Calculated properties

Within r²SCAN0, ScBiS₃ (P2₁/m, monoclinic) (at the lattice parameters of BiInS₃) is found to have a calculated band gap of 3.10 eV.
Within SCAN, MgAgAl4 (C2/m) (+2.4% biaxial strain in the (001) plane, other dimensions held) is found to have a calculated band gap of 0.00 eV.
Measurements on Al0.5In0.5N (alloy, wurtzite, P63mc) find an optical gap of 2.56 eV (film, sputtered on sapphire, degenerate n-type 10^20-10^21 cm-3, Burstein-Moss shifted). AlInN₂ (Pmc2₁, orthorhombic) (ε_biax = -1.6% in the (010) plane) was studied in r²SCAN-L, where its calculated band gap equals 1.55 eV.
Within PBEsol+DMFT, ZnCoPtZr (I-4m2, tetragonal) is found to have a calculated band gap of 0.00 eV.
Sn₂CdPbTe₄ (P2/m, monoclinic) (uniaxial strain ∥ [001]: -1.6%) was studied in DFT (LDA), where its calculated band gap equals 0.00 eV.
Within DFT-HSE06, MnZnSe2 (R-3m) (remark: not the ground state; doubtful) is found to have a calculated band gap of 0.41 eV.
In experiments on unstrained InP (zinc blende, F-43m), the band gap is 1.34 eV (300 K). Within DFT-HSE06, zincblende indium monophosphide (applied [001]–[110] shear of +5.4%) is found to have a calculated band gap of 1.15 eV.
Within r²SCAN+SOC, W₂TaHf₂N₅ (P3m1, trigonal) is found to have a calculated band gap of 0.00 eV.
Within WC, RhLaTe (F-43m, cubic) is found to have a calculated band gap of 0.76 eV.
Experimentally, TiN (phase not stated) has a band gap of 0 eV (metallic, no gap). Within HSEsol, TiN (P63/mmc) (started as wurtzite) is found to have a calculated band gap of 0.00 eV.
Experimentally, unstrained HfO2 (phase not stated) has a band gap of 5.5 eV. Within DFT-r2SCAN, cotunnite hafnium(IV) oxide (Pnma, orthorhombic) (ε_biax = -2.4% in the (001) plane) is found to have a calculated band gap of 3.92 eV.
As measured, unstrained Ga2O3 (C2/m) has a band gap of 4.85 eV (300 K). monoclinic gallium sesquioxide (uniaxial strain ∥ [010]: -2%) was studied in LAK, where its calculated band gap equals 3.37 eV.